crystal	symmetry	functional	remark	mixing enthalpy with respect to I4/mmm Cd3F2Br4 and I4/mmm Cd3F2Cl4 [meV per atom]
Br2 Cd3 Cl2 F2	Fmmm	DFT-r2SCAN	doubtful: the cell and its end members may not have kept one structure	-1.274
Br1 Cd3 Cl3 F2	Fmm2	LAK	doubtful: it includes the strain energy of another functional's geometry	-0.159
Br3 Cd3 Cl1 F2	Fmm2	DFT-PBE	-	0.557